DFT results

gaseous CFClBrI, name: bromochlorofluoroiodomethane by ωB97X-D3(BJ) → Br-C-I bond angle 110 °, Cl-C-F bond angle 109 °, Cl-C-I bond angle 111 °, F-C-I bond angle 109 °